First-principles data

With RPBE//r²SCAN+rVV10, we obtain for the etch step Br2(g) → Br (on a further H) + Br (on the site's own Ge and its neighbour Ge), with the surface's Ge-Ge (the named bond) and Ge-Ge and Ge-H parted, which frees HBr (the first reaction of Br2 near the Ge-Ge back bond of (*Ge)(*GeH)GeBr2; once the site has reacted with 1 HBr) on Ge(110), with one H on each top Ge atom (1.36 nm² cell) (remark: not checked against measurements) an E_ads before reaction (negative = bound) of 0.00 eV and an energy of reaction, separated reactants to product of -0.87 eV.
With harmonic transition-state theory on RPBE//rev-vdW-DF2, we obtain for the reaction Mo((CH3)3CN)2Cl2* → Mo((CH3)3CN)Cl2* + (CH3)3CN* on Mo(110) precovered with 3.4 C2H5 per nm² (slab area 1.75 × 10⁻¹⁴ cm² per cell) (remark: it may split as it lands; may be too fast, as any rise to the separated fragments isn't counted) a log10 of the forward rate constant in s⁻¹ at 200 °C of -1.9, a log10 of the forward rate constant in s⁻¹ at 300 °C of 0.5 and a log10 of the forward rate constant in s⁻¹ at 400 °C of 2.2.
Calculations on the molybdenum interstitial (Mo_i) in alpha-quartz GeO2 (P3_121) (most stable configuration on the diffusion path) with hybrid DFT (HSE06) (remark: a rival form or path lies close; not checked against measurements) yield a V_rel (q = +2, E_F = VBM) of 21.8 Å^3 and a charge-state +2 relaxation volume, Fermi level pinned to the conduction band edge of 39.7 Å^3.
Calculations on the reaction GeH4(g) → GeH3* + H* (dissociative adsorption; GeH3 goes to the Al atom and H to the As atom) at two bonded surface atoms (bare Al and bare As) on AlAs(110) (clean surface) (simulation box cross-sectional area: 1.36 nm2) with rev-vdW-DF2//r²SCAN+rVV10 (remark: not checked against measurements) yield an adsorption energy E_ads of the reactant (negative = exothermic) of -0.40 eV, a final-state energy referenced to the separated reactants of 0.01 eV and a reaction energy from separated reactants to product at the most stable site found of -0.73 eV.
With DFT (r2SCAN), we obtain for an O atom (bonded to 1 In and 3 Zn; 3.19 Å from the defect) at an O vacancy holding two H (charge +2; as one H on metal and a hydroxyl; the missing O was bonded to 2 Ga and 1 Zn; nearest metals Ga at 1.8 Å, Ga at 1.9 Å, Zn at 2.6 Å, Zn at 3.2 Å and Ga at 3.4 Å) in amorphous In-Ga-Zn oxide (In:Ga:Zn = 1:3:6) (remark: not checked against measurements; a learned potential made the glass; without the cell's charged background, about 0.2 eV higher per unit of positive charge; with the core hole its sign may differ) an initial-state O 1s core-level binding energy shift relative to the O average in the defect-free film of 0.04 eV and an initial-state ΔBE(O 1s) vs. the same atom without the defect of 0.33 eV.
Calculations on Sn on Zn's site near the interface of amorphous Al2O3 on amorphous InGaZn4O7 (0.3 Å into the amorphous Al2O3 from interface 2, at a site bonded to 3 O) with TASK (remark: one site in one model; the same calculation in HSE06 missed its lab check) yield a trap energy E_T − E_V for the +2/0 transition, with respect to the a-InGaZn4O7 valence band of 1.17 eV.
Calculations on a free-standing 1.14 nm thick (001) film of TaP (I41md) (8 atomic layers, unlike faces with the top one Ta-terminated, with 9 H atoms/nm² adsorbed in an ordered layer on the top face, 300 K, current along the less conductive in-plane <100> axis) with RPBE on rescaled r²SCAN geometries (remark: not checked against measurements) yield a ballistic conductance per unit width of 4.39 G₀/nm, an area-normalized ballistic conductance of 0.296 ×10¹⁵ S/m², a conductance per unit cross section relative to bulk in the ballistic limit of 5.88 and a conductivity relative to bulk at the same constant relaxation time of 3.32.
With DFT (r2SCAN), we obtain for an O atom (bonded to 1 Ga and 2 Zn; 2.99 Å from the defect) at interstitial H (charge -1; as H on metal; nearest metals Ga at 1.6 Å, Ga at 2.4 Å, Zn at 3.0 Å, Zn at 3.2 Å and Zn at 3.3 Å) in amorphous ternary oxide containing gallium and zinc in a mole ratio of 1 to 2 (remark: not checked against measurements; a learned potential made the glass; usually not the lowest form at this charge; includes a lasting rearrangement of the glass; without the cell's charged background, about 0.2 eV higher per unit of positive charge; with the core hole its sign may differ) an initial-state O 1s core-level binding energy shift relative to the O average in the defect-free film of -0.27 eV and an initial-state ΔBE(O 1s) vs. the same atom without the defect of 0.10 eV.
With r²SCAN+rVV10, we obtain for the band of the O-H stretch of weakly hydrogen-bonded OH bonded to Si (the lower in wavenumber of 2 such; one mode per cell) at the reacting site after the step O-MoOCl3* + H → O-MoOCl2* + HCl (earlier: MoOCl4 binds at O-H and loses Cl as HCl) on α-cristobalite SiO2(101) slab bearing 4.9 single silanols (≡Si-OH) per square nanometer of surface (computational cell 1.6 nm² in area) (remark: the product may have lower forms) a bond length averaged over the stretching bonds of 0.967 angstrom, a Cartesian interatomic force constant along the bond of 46.9 eV/Å² and a hydrogen-bonding distance r(H···Cl) of 2.40 angstrom.
Calculations on a scandium-for-cerium substitution (ScCe) in fluorite CeO2 (N↑ − N↓ equivalent to 2 μB at q = +1 and 1 μB at q = 0) with DD-r²SCAN (remark: the same atoms are lower as another defect) yield a ΔQ (+1/0) of 3.06 amu^½ Å and a maximum ionic displacement between the +1 and 0 charge states of 0.31 angstrom.
Calculations on an added Si atom (bonded to 3 N at 1.68 to 1.70 Å; 1.3 Å into the GaN from the interface at the Ga face (0001) of GaN) at a Ga dangling bond (backed by three N) with Si in place of the Ga (charge +2; 1.3 Å into the GaN from the interface at the Ga face (0001) of GaN) in a stack of SiO2 on the polar faces of GaN with r²SCAN ΔSCF on HSE06 geometries (remark: atoms' shifts narrowly missed their lab check; one small model of the interface; the frozen core made Si's shifts 12% too large in test molecules; includes this model's interface dipole) yield a silicon 2p binding energy minus its average over the interior of the amorphous SiO2 lacking the defect of 0.62 eV.
Calculations on the reactant complex of the gas-phase protolysis Co(acac)2 + H2O2 → Co(acac)(OOH) + Hacac (quartet; Hacac: acetylacetone (enol), acac: acetylacetonate) with r²SCAN-D4//ωB97X-D3(BJ) (remark: not checked against measurements) yield a ΔH_298 with respect to the isolated reactants of -41.7 kJ mol⁻¹.